We ran rev-vdW-DF2 on substitutional hafnium on the yttrium site in C14 Os2Y (1 in 12) and found that its density of states within about 0.4 eV of the Fermi level is 0.914 states/eV per atom.